In2CdNi9 (P-3m1, trigonal) by PBEsol+SOC → magnetic moment 0.22 μB/atom
FeV2 (P-3m1, trigonal), at p = 5 GPa by HISS (remark: without LO-TO splitting) → highest optical phonon frequency at Γ 345 1/cm